When half-Heusler CuMgSb is calculated with WC, the N(E) within ~0.2 eV of E_F is 0.141 states/eV per atom.
We ran DFT-PBEsol on La₂MoN₂O₂ (No. 187) (10 GPa) (remark: doubtful) and found that its N(E) within ~0.2 eV of E_F is 0.306 states/eV per atom, its spin polarization around the Fermi energy is -23.43 % and its maximum site-projected spin moment is 0.872 μB.